Calculated properties

* rhombohedral BiAlO3 [R3c], +0.5% biaxial strain in the (11-20) plane: HSE theoretical Eg^dir 4.220 eV